First-principles data

aluminum yttrium lutetium oxide (AlY<sub>2</sub>LuO<sub>6</sub>) in P3m1 | SCAN+rVV10 | hole mass (harmonic mean over directions) 1.030 m_e
Na-Sr-Mg-Bi compound Na<sub>2</sub>SrMgBi<sub>2</sub> in P-4m2 | r2SCAN (remark: doubtful) | hole mass (harmonic mean over directions) 1.389 m_e